First-principles data

Ba3CuBeO5 (P21/m, No. 11) by DFT-r2SCAN → density ρ 5.21 g/cc, signed distance to the hull of all other phases (positive above) 62 meV per atom, E_coh per atom 5.21 eV/atom